crystal; case; functional; result
clean rhodium (111) surface; ordered monolayer of the phosphonic acid C2H7O3P (R-PO(OH)2 → RPO3H* + ½ H2, R = ethyl), 3.22 molecules per nm², 1 per cell; rev-vdW-DF2; "mean number of adsorbate–substrate bonds 2 per molecule; average O–Rh bond length (molecule–surface) 2.12 Å"
bare Ag(111); ordered monolayer of the carboxylic acid C7HF5O2 (R-COOH → RCOO* + ½ H2, R = pentafluorophenyl), 3.47 molecules per nm², 2 per cell; rev-vdW-DF2; "mean number of adsorbate–substrate bonds 3 per molecule; average O–Ag bond length (molecule–surface) 2.39 Å"
clean copper (110) surface; ordered monolayer of the phosphonic acid C6H7O3P (R-PO(OH)2 → RPO3H* + ½ H2, R = phenyl), 3.72 molecules per nm², 1 per cell; rev-vdW-DF2; "mean number of adsorbate–substrate bonds 3 per molecule; average O–Cu bond length (molecule–surface) 2.07 Å"
clean (100) facet of MgO; ordered monolayer of the amine C6H7N (R-NH2 → RNH2*, R = phenyl), 3.79 molecules per nm², 2 per cell; rev-vdW-DF2; "mean number of adsorbate–substrate bonds 1 per molecule; average N–Mg bond length (molecule–surface) 2.36 Å"